First-principles data

r²SCAN+rVV10 run on BaCu2P2Se6 (space group P-1) finished: Cu quadrupolar coupling constant C_Q (absolute value) = 25.0 MHz, highest-frequency Cu NQR line = 13.3 MHz, electric field gradient (EFG) V_zz at phosphorus nuclei = -0.96 ×10²¹ V/m², EFG asymmetry (P) = 0.66
r²SCAN run on Ta4GaC2P (space group P-6m2) finished: ε_2 at 0.5 eV excluding the intraband (Drude) term = 57, ε_2 at 0.75 eV excluding the intraband (Drude) term = 50, ε_2 at 1 eV excluding the intraband (Drude) term = 30, ε_2 at 1.25 eV excluding the intraband (Drude) term = 23, ε_2 at 1.5 eV excluding the intraband (Drude) term = 25, ε_2 at 2 eV excluding the intraband (Drude) term = 18